an O vacancy holding one H in amorphous InGaZnO4 (cooled at 270 K/ps), 23 sampled sites that can trap electrons, Fermi level at the conduction band minimum | HSE06 (remark: a learned potential made the glass; not checked against measurements) | fraction of sites where charge state +1 has the lowest formation energy: 91 % | fraction of sites where charge state 0 has the lowest formation energy: 4 % | fraction of sites where charge state -1 has the lowest formation energy: 4 %
O vacancy filled by one H in amorphous In-Ga-Zn oxide, In:Ga:Zn atomic ratio 1:2:1, 24 sampled sites that can trap electrons, Fermi level at the conduction band minimum | DD-PBE0 (remark: a learned potential made the glass; not checked against measurements) | fraction of sites where charge state +1 has the lowest formation energy: 71 % | fraction of sites where charge state -1 has the lowest formation energy: 29 %
H interstitial in amorphous In-Ga-Zn-O (In:Ga:Zn = 1:3:6), 31 sampled sites that can trap electrons, Fermi level at the conduction band minimum | HSE06 (relaxed in HSE06) (remark: a learned potential made the glass) | fraction of sites where charge state +1 has the lowest formation energy: 97 % | fraction of sites where charge state -1 has the lowest formation energy: 3 %